Task: estimate the RPBE result for Pd19Tl5 in Pmm2.
Answer: adsorption energy of H by RPBE -0.42 eV

Q: What does RPBE give for the (11-2) surface of Ca4(CN2)N2 in P2/m?
A: The adsorption energy of H by RPBE is -0.45 eV.

Task: estimate the RPBE result for the (20-21) surface of Pd5Pb in P-3m1 (slab: large).
Answer: adsorption energy of H by RPBE -0.48 eV, adsorption energy of S by RPBE -1.41 eV and adsorption energy of H less that of S by RPBE 0.93 eV

Q: What does RPBE give for Co3Ir4Al(112) surface in P4/mmm, tetragonal?
A: The adsorption energy of H by RPBE is -0.43 eV, the adsorption energy of OH by RPBE is 0.16 eV and the adsorption energy of H less that of OH by RPBE is -0.59 eV.

Task: estimate the RPBE result for Cr8Se13(110) surface in P-1, triclinic.
Answer: adsorption energy of H by RPBE -0.04 eV, adsorption energy of OH by RPBE 0.53 eV and adsorption energy of H less that of OH by RPBE -0.57 eV

Task: estimate the RPBE result for PtSi2(110) surface in Fm-3m, cubic.
Answer: adsorption energy of H by RPBE -0.35 eV

Task: estimate the RPBE result for RhIrIn6(001) surface in Cmmm, orthorhombic.
Answer: adsorption energy of H by RPBE -0.12 eV, adsorption energy of S by RPBE -0.93 eV and adsorption energy of H less that of S by RPBE 0.80 eV

Q: What does RPBE give for the (102) surface of FeCoSi2 in P21?
A: The adsorption energy of H by RPBE is -0.42 eV.

Task: estimate the RPBE result for a (001) slab of ZrP2 (zirconium diphosphide) in P4/nmm, tetragonal.
Answer: adsorption energy of H by RPBE -0.55 eV

Task: estimate the RPBE result for BaCu9Ge4(001) surface in I4/mcm, tetragonal.
Answer: adsorption energy of H by RPBE -0.12 eV, adsorption energy of OH by RPBE -0.48 eV and adsorption energy of H less that of OH by RPBE 0.36 eV

Task: estimate the RPBE result for LaPt2Si(116) surface in I41/amd, tetragonal (slab: large).
Answer: adsorption energy of H by RPBE -0.33 eV, adsorption energy of CO by RPBE -0.81 eV and adsorption energy of H less that of CO by RPBE 0.48 eV

Q: What does RPBE give for the (001) surface of TiTa2Nb2Ni14Te in P-4m2?
A: The adsorption energy of H by RPBE is -0.02 eV, the adsorption energy of S by RPBE is 1.13 eV and the adsorption energy of H less that of S by RPBE is -1.16 eV.

Q: What does RPBE give for In31Bi29O(001) surface in P1, triclinic?
A: The adsorption energy of H by RPBE is -0.49 eV, the adsorption energy of OH by RPBE is -0.10 eV and the adsorption energy of H less that of OH by RPBE is -0.39 eV.

Q: What does RPBE give for Zr2TaC3 in Immm (slab: large)?
A: The adsorption energy of H by RPBE is -0.10 eV.

Q: What does RPBE give for LiPd2ScTe2(101) surface in I-42d, tetragonal?
A: The adsorption energy of H by RPBE is -0.04 eV.

Task: estimate the RPBE result for NiRhAs(111) surface in P4/nmm, tetragonal.
Answer: adsorption energy of H by RPBE -0.55 eV, adsorption energy of CH3 by RPBE 0.88 eV and adsorption energy of H less that of CH3 by RPBE -1.43 eV

Task: estimate the RPBE result for Mg4Rh7Ge6(111) surface in Im-3m, cubic.
Answer: adsorption energy of H by RPBE -0.55 eV, adsorption energy of OH by RPBE -0.31 eV and adsorption energy of H less that of OH by RPBE -0.24 eV

Task: estimate the RPBE result for Mg2Cu3Si(100) surface in P4132, cubic (slab: large).
Answer: adsorption energy of H by RPBE -0.29 eV

Task: estimate the RPBE result for Th2CN(10-14) surface in R-3m, rhombohedral.
Answer: adsorption energy of H by RPBE -0.46 eV

Q: What does RPBE give for LaTh3CN3(100) surface in Pm-3m, cubic?
A: The adsorption energy of H by RPBE is -0.12 eV.

Task: estimate the RPBE result for Hf2CN(10-14) surface in R-3m, rhombohedral (slab: large).
Answer: adsorption energy of H by RPBE 0.30 eV

Task: estimate the RPBE result for PtAg7(111) surface in Fm-3m, cubic.
Answer: adsorption energy of H by RPBE -0.29 eV

Task: estimate the RPBE result for Mo4AgB4Sb(010) surface in P2221, orthorhombic.
Answer: adsorption energy of H by RPBE 0.58 eV

Q: What does RPBE give for the (001) surface of Ta8Mo4AsSe23 in Cm (slab: large)?
A: The adsorption energy of H by RPBE is -0.42 eV.